Calculated properties

r2SCAN+rVV10 predicts that Bi2O2Se (101) [I4/mmm] deposited on SnF4 (001) [I4/mmm] has a work of separation of 0.30 J m-2, a minimum interfacial distance of 2.86 Å and an interface dipole potential step ΔV of -2.51 eV.